Calculated properties

We ran r2SCAN molecular dynamics on one impact of a neutral 25 eV Kr atom on F/Si(100) at a coverage of 13.5 atoms/nm² (starting from the clean p(2×2) buckled-dimer surface) (θi = 0°, aimed at a spot 0.1 Å from the highest-lying Si atom, trajectory line 1.30 Å from F lying 0.8 Å above the top and 1.50 Å from F lying 0.6 Å above the top, T = 0 K, depth counted down from the host's highest atom, negative above it) (remark: one trajectory, not a mean) and found that its potential energy gained by the system at time 88 fs is 15.01 eV, its potential energy gained by the system at time 130.3 fs is 13.99 eV, its potential energy gained by the system at time 171.8 fs is 15.01 eV, its potential energy gained by the system at time 212.2 fs is 14.93 eV, its potential energy gained by the system at time 253.8 fs is 13.68 eV and its potential energy gained by the system at time 295.8 fs is 13.69 eV.